Within r2SCAN with hybrid band edges, a-Al0.9Sn0.1O1.13N0.28 deposited on GaN (remark: a learned potential made the glass; this method failed a lab check: barrier for electrons) is found to have a CBO (Al0.9Sn0.1O1.13N0.28 minus GaN) of 1.04 eV.

Within r2SCAN+rVV10 with HSE06 band edges, Fm-3m BaSe (100)/P-3m1 SnS2 (0001) is found to have a hole barrier from BaSe into SnS2 of 1.91 eV and an electron barrier from SnS2 into BaSe of 2.30 eV.

Within r2SCAN+rVV10, a film of P4/mcc NbTe4 (100) on P6_422 TaSi2 (10-10) is found to have a work of separation (WoS) of 1.46 J/m^2, a smallest cross-interface atomic separation of 2.53 Å and a junction contact potential of 0.962 eV.

a film of Fm-3m Al (100) on Immm K2PtS2 (011), lattice match 2 was studied in r2SCAN+rVV10 (remark: this method failed a lab check: work of separation), where its work of separation (WoS) equals 0.436 J/m^2.